At the r²SCAN level, orthorhombic MgWRh2 (space group Cmmm) shows a lattice parameter a of 4.058 angstrom, a b lattice parameter of 4.060 angstrom, a cell length c of 7.166 angstrom, a density of 11.65 g/cm3, a ⟨d_NN⟩ of 2.695 angstrom and a W–neighbour distance averaged over the 12 closest atoms of 2.746 angstrom.

At the r²SCAN level, tetragonal MgSeO4 (magnesium selenate) (space group I-4) (-0.75% (001) biaxial strain) shows a static dielectric constant κ of 3.6.

According to r²SCAN, hexagonal YZrNi4Ga2 (space group P-6m2) has a calculated bandgap energy of 0.00 eV.

At the vdW-DF3-opt1 level, B19 MoRh shows a mean density of states in a window of roughly ±0.2 eV centred on E_F of 0.791 states/eV per atom and an average v_F of 5.159 10⁵ m/s.

At the PET-OMat-S (machine-learned potential) level, rhombohedral Sc2InYN4 (space group R3m) shows a second-order elastic constant C44 of 88.70 GPa, a ν_VRH of 0.248, a longitudinal wave speed c_L in a polycrystal of 7.395 km s⁻¹, a transverse elastic wave velocity in the polycrystal of 4.282 km s⁻¹ and a Debye temperature from elastic constants of 606.9 K.

At the r²SCAN level, hexagonal Sr3InPO3 (space group P63/mmc) shows an electron band mass of 0.17 m_0.

At the BEEF-vdW level, VSbO5 (space group P4/nmm) shows a formation enthalpy of -1.67 eV atom⁻¹.

According to HSE, hexagonal Mg3Y3IrSi2 (space group P-62m) has a calculated bandgap energy of 0.00 eV.

At the r²SCAN+SOC level, monoclinic VSnSSe3 (space group Cm) shows a net spin moment of 0.17 μB per atom.

According to r²SCAN, rhombohedral ordered InAs0.5Sb0.5 (space group R-3m) has a Debye temperature from elastic constants of 215.2 K.

According to AFQMC, rhombohedral Ba2NCl (space group R-3m) has an atomization energy per atom of 4.054 eV atom⁻¹.

According to HISS, cubic VMnAl2 (space group F-43m) (-1% axial strain in the [110] direction) has a calculated E_g^dir of 0.491 eV, an E_strained − E_unstrained of -3.625 meV per atom and a longitudinal stress in uniaxial tension (+) or compression (−) of 3.378 GPa.

At the GFN1-xTB (tight binding) level, monoclinic ordered Sn0.375Si0.125Ge0.5 (space group Pm) shows a cell volume per atom of 26.8 Å^3/atom.

At the DFT-LDA level, rhombohedral In3Al2As3Sb2 (space group R3m) (remark: doubtful: it includes the strain energy of another functional's geometry) shows a formation enthalpy of -0.17 eV atom⁻¹.

At the r²SCAN level, triclinic CsGeSeS2 (space group P1) shows a cell volume per atom of 33.0 Å^3/atom.

At the r²SCAN level, tetragonal ordered Sc0.5Ga0.5N (space group P4/nmm) shows a calculated E_g^dir of 0.823 eV.

At the r²SCAN+SOC level, ScZrAg4Ga2 (space group P-6m2) shows a calculated bandgap energy of 0.00 eV.

At the r²SCAN level, cubic Sc2ZnGa (space group Fm-3m) shows an e-ph coupling constant of 0.203 and an electronic mean free path at room temperature of 7.335 nm.

At the r²SCAN+rVV10 level, Al2Se5 (space group C2/m) (-1% uniaxial strain along [010]) shows a cell volume per atom of 24.8 Å^3/atom.

According to PET-OMAD-S (machine-learned potential), orthorhombic CoGe (cobalt monogermanide) (space group Pnma) (-1% (010) biaxial strain) has a lowest zone-centre optic mode frequency (negative when imaginary) of 108.3 cm-1.

According to r²SCAN, HfAg2Au (space group I4/mmm) has a calculated bandgap energy of 0.00 eV.

According to GGA-PBEsol, cubic SrLaAuGa (space group F-43m) has a lowest zone-centre optic mode frequency (negative when imaginary) of 56.55 cm-1.

According to GGA-PBEsol, orthorhombic ScPb2NbO6 (space group Amm2) has a hole conductivity effective mass (directional harmonic mean) of 0.569 m_0, a modulus of rigidity (Hill average) of 49.16 GPa, a modulus of elasticity (Hill average) of 128.2 GPa, a ν_VRH of 0.304 and a longitudinal wave speed c_L in a polycrystal of 4.719 km s⁻¹.

According to DFT-LDA, Al4Te4BrClI2 (space group P1) has a hole conductivity effective mass (directional harmonic mean) of 0.607 m_0.

At the GGA-PBEsol level, rhombohedral InGa3Al3P7 (space group R3m) shows an electron band mass of 0.37 m_0.

At the HSE level, rhombohedral Ba2OsBiO6 (space group R-3) (at p = 3 GPa) (remark: not the ground state) shows a net spin moment of 0.30 μB per atom.

At the GGA-PBEsol level, CaLaCd2Si2 (space group Imm2) shows a cell volume per atom of 23.2 Å^3/atom.

According to Stillinger-Weber (force field), trigonal CdHg2Zn3Te6 (space group P3m1) has a second-order elastic constant C44 of 15.22 GPa, a ν_VRH of 0.330, a longitudinal wave speed c_L in a polycrystal of 3.326 km s⁻¹, a transverse elastic wave velocity in the polycrystal of 1.675 km s⁻¹ and a Debye temperature from elastic constants of 178.1 K.

According to TPSSh, rhombohedral LaGaO3 (space group R-3c) has a calculated bandgap energy of 4.88 eV. Experiment gives LaGaO3 (orthorhombic perovskite, Pnma) a band gap of 4.4 eV.

According to HSE06+BSE, orthorhombic SbTaO4 (space group Pnc2) has an E_B of the lowest-lying direct exciton of 0.517 eV, an excitation energy of the lowest-lying bright excitonic state of 3.615 eV and a refractive index at 589 nm including excitonic effects of 2.558. Measurements on SbTaO4 (stibiotantalite, Pna21) find a refractive index of 2.374 (at 589 nm, least principal value).

At the GGA-PBEsol level, monoclinic InAlTe3 (space group P21/m) shows a formation enthalpy of -0.28 eV atom⁻¹.

At the r²SCAN-L level, trigonal WMoSi2C4 (space group P3m1) shows a cell volume per atom of 11.5 Å^3/atom.